Computed values

## KCdSb in P63mc
PET-OMat-S (machine-learned potential) results
ΔEf: -0.33 eV per atom

## ScCu2 in I4/mmm, +1.6% biaxial strain in the (001) plane
GGA-PBE results
mean density of states in a window of roughly ±0.2 eV centred on EF: 0.393 states/eV per atom
mean carrier speed at the Fermi energy: 5.039 10⁵ m/s
strain energy: 3.232 meV per atom
mean in-plane stress (negative in compression): 2.254 GPa